r2SCAN+rVV10 run on CrGeSe₃ [#148] finished: m* of holes parallel to the (001) plane = 2.0 mₑ, m*h,∥c = 3.8 mₑ